{"formula": "V5FeNi2", "sg": "P-4m2", "xc": "r2SCAN", "largest atomic moment [μB]": 2.35, "magnetisation [T]": 0.00, "size of the spin polarisation at Fermi level [%]": 0.00, "lead of parallel spins over the best other order [meV per magnetic atom]": -31}
{"formula": "HfTaMoSe6", "sg": "C2", "xc": "r2SCAN+rVV10", "largest atomic moment [μB]": 0.32}
{"formula": "Ce3Pr", "sg": "Pm-3m", "xc": "r2SCAN", "remark": "4f moments left out; the magnetic order is undecided", "largest atomic moment [μB]": 1.00, "magnetisation [T]": 0.10, "size of the spin polarisation at Fermi level [%]": 17, "lead of parallel spins over the best other order [meV per magnetic atom]": -15}
{"formula": "Cr2BC", "sg": "Cmcm", "xc": "r2SCAN", "largest atomic moment [μB]": 1.51, "magnetisation [T]": 0.00, "size of the spin polarisation at Fermi level [%]": 0.00, "lead of parallel spins over the best other order [meV per magnetic atom]": -9.1}